Calculated properties

We ran harmonic transition-state theory on rev-vdW-DF2 on the reaction AlH3(N(CH3)3)* → AlH3* + N(CH3)3* on Ru(0001) precovered with 1.3 hfac per nm² (1.59 nm² cell, hfac: hexafluoroacetylacetonate) (remark: this method missed its lab check on clean surfaces' barriers; may be too fast, as any rise to the separated fragments isn't counted) and found that its log10 of the unblocked reaction probability per gas-surface encounter at 300 °C (no blocking by the layer) is 0.0.